DFT results

According to LAK on r²SCAN geometries, a Ga atom (bonded to 4 O; 3.65 Å from the defect) at an O vacancy (charge 0; the missing O was bonded to 1 In and 2 Ga; nearest metals Ga at 1.5 Å, Ga at 1.7 Å, In at 2.4 Å, In at 3.2 Å and Ga at 3.6 Å) in a-InGaZnO₄ (cooling rate 3 K/ps) (remark: such values missed their lab check; a learned potential made the glass) has a ⁷¹Ga C_Q of 13.0 MHz.
At the PBE0-D3(BJ)/SMD//B3LYP-D4 level, the aqueous oxidation of the Ge-Te bond of GeH2(OH)-TeGeH3 (a cluster model of GeTe) by Br2 (3 further explicit waters, etchant at 1 mol/L, multistep oxidation) (remark: this method missed its lab check; the vibrations don't confirm a saddle) shows a Gibbs energy of the second transition state relative to the separated reactants (Ge-O forms, Ge-Te breaks and Br-Br breaks, 25 °C) of -56.3 kJ/mol.
According to PBE0-D3(BJ)//ωB97X-D3(BJ), the gas-phase ion-pair formation e⁻ + GeMe3(NMe2) → GeMe2(NMe2)⁺ + CH3⁻ + e⁻ (remark: not checked against measurements) has a thermodynamic threshold energy at 0 K of 8.95 eV.
At the r²SCAN with HSE06 band edges level, a germanium-on-zirconium substitution in monoclinic ZrO₂ (space group P2₁/c, No. 14) (remark: such peaks were too low in GaN) shows a PL peak position for radiative hole capture by the -2 charge state of 2.58 eV.
At the r²SCAN + defect scattering theory level, an aluminum vacancy defect in Mo₃Al (space group Pm-3n, No. 223) (remark: not checked against measurements) shows a dρ_0/dc (c → 0) of 6.52 μΩ cm per at.%.
According to r²SCAN+rVV10, a surface Si atom (bonded to 3 N, and to C of the adsorbate; 0.1 Å below the adsorbate-free surface's top heavy atom) beside reacted CH4 (split into CH3 (on Si) and H (on N)) on bare β-Si3N4(0001) (coverage 0.67 per nm²) (remark: the surface is metastable, as it has a lower form; other products may be lower) has a min. Si-N bond distance of 1.64 angstrom, a distance from Si to its farthest bonded N neighbor of 1.85 angstrom and a Si(surface)-C(adsorbate) bond distance of 1.86 angstrom.
According to r²SCAN ΔSCF on r²SCAN+rVV10 geometries, a C atom (in C14H17Ru; bonded to 2 H and C, and to Ir of the surface) of the adsorbed product of the step Ru(EtCp)2 → C14H17Ru* + H* (Ru(EtCp)2 dissociates at a C-H bond of an ethyl's CH3) on Ir(111), with a quarter layer of O in fcc hollows (2×2) (coverage 0.98 per nm²) (remark: its lab check passed, but had no case like this; the product may have lower forms) has a C 1s binding energy (referenced to the Fermi level, calibrated to one measured line) of 282.73 eV.
At the transition-state theory on r²SCAN+rVV10 level, one Kr atom in amorphous Si₃₆N₂₂C₂₈H₅₄ (SiCN:H, [H] = 39 at.%) (at the bottleneck of one simulation cell, centered 1.09 Å from the nearest atom of the unperturbed glass, shortest guest–host contact Kr···H 2.51 Å) (remark: not checked against measurements; the glass is a bond-switching model; uncertain by an order of magnitude or more; a real film may be far more permeable) shows a decadic logarithm of the gas permeability coefficient in mol·m⁻¹·s⁻¹·Pa⁻¹ for that cell at infinite dilution and 25 °C of -30.3, a decadic logarithm of the gas permeability coefficient in mol·m⁻¹·s⁻¹·Pa⁻¹ for that cell at infinite dilution and 200 °C of -24.3 and a decadic logarithm of the gas permeability coefficient in mol·m⁻¹·s⁻¹·Pa⁻¹ for that cell at infinite dilution and 400 °C of -21.3.
At the PBE0-D3(BJ)/SMD//B3LYP-D4 with 12 explicit outer waters level, the aqueous half-reaction [Ru(C5H7O2)(H2O)4]²⁺ + e⁻ ⇌ [Ru(C5H7O2)(H2O)4]⁺ (ligand, in any protonation state: acetylacetonate) (remark: the method's mean absolute error on like measurements is 0.19 V) shows a standard potential E° vs. SHE of 0.00 V.
At the transition-state theory on RPBE//r²SCAN+rVV10 level, the etch step (*O)3SiF + H(g) → (*O)2SiHF + *O• (H• breaking the Si-O back bond, from the Si side) on low-cristobalite SiO₂(101) surface with 4.9 F per 100 Å² (lateral cell size: 1.63 nm²) (remark: r2SCAN+rVV10 missed its lab check on barriers; a lower path may exist; semilocal DFT tends to lower or remove radicals' barriers; the saddle may be that of another motion) shows a decadic logarithm of the barrier-crossing frequency per vacant site in s⁻¹ from the gas at 1 Torr and 25 °C of -24.9, a decadic logarithm of the barrier-crossing frequency per vacant site in s⁻¹ from the gas at 1 Torr and 250 °C of -12.1 and a decadic logarithm of the barrier-crossing frequency per vacant site in s⁻¹ from the gas at 1 Torr and 600 °C of -5.3.
At the PBEsol level, zinc- and silicon-codoped wurtzite AlN, with 12.5% and 12.5% of cation sites occupied, respectively (relaxed lattice parameters and positions (zero stress), one Al₃₆Zn₆Si₆N₄₈ SQS, no configurational averaging) (remark: the same calculation in r2SCAN+rVV10 missed its lab check) shows an ordinary component of the high-frequency dielectric tensor, E ⊥ c of 4.80 and a high-frequency relative permittivity ε_∞ along c of 5.04.
At the CCSD(T)//ωB97X-D3(BJ) level, F⁻ production by DEA to gas-phase TiOF₂ with TiOF as the neutral fragment (remark: not checked against measurements; some of this molecule's thresholds have a large triples correction) shows a thermodynamic threshold energy at 0 K of 3.21 eV.
At the rev-vdW-DF2//r²SCAN+rVV10 level, the reaction SiHCl3(g) → SiHCl2* + Cl* (dissociative adsorption; SiHCl2 goes to the Si atom and Cl to the Ga atom) at the two atoms of one dimer (bare Si and bare Ga) on otherwise H-terminated Si(001)-(2×1) (2.36 nm² simulation cell) (remark: r2SCAN+rVV10 missed its lab check on barriers) shows an activation energy from the adsorbed state of 0.40 eV, a transition-state energy relative to the separated reactants of -0.01 eV, a ΔE‡_rev of 1.44 eV and an overall kinetic barrier (largest cumulative energy climb between any state and a later one) of 0.40 eV.
At the DD-PBE0 level, H interstitial in amorphous In-Ga-Zn-O (In:Ga:Zn = 3:1:1) (site mean) (remark: a learned potential made the glass; not checked against measurements; leaves out levels buried in the valence band, so may be too shallow; some of its traps are shallow in r2SCAN, and may ionise in a larger cell) shows a filled Kohn-Sham defect level relative to the conduction band minimum (charge -1, as a hydroxyl beside two trapped electrons) of -1.42 eV.
At the optB88-vdW//rev-vdW-DF2 level, the reaction SiClF3* → SiClF2* + F* on Si-terminated tetragonal MoSi2(112) (remark: the same calculation in rev-vdW-DF2 missed its lab check; only an estimate, as no saddle converged) shows a barrier height from the adsorbed reactant to the transition state of 0.73 eV and an apparent activation energy relative to the gas-phase reactant of 0.37 eV.
According to rev-vdW-DF2, CH3CC adsorbed on Ru(10-15) has a shortest adsorbate-to-substrate C–Ru bond distance of 2.04 angstrom, a maximum C-C bond length within the adsorbate of 1.51 angstrom and a r(C–H) within the adsorbate of 1.10 angstrom.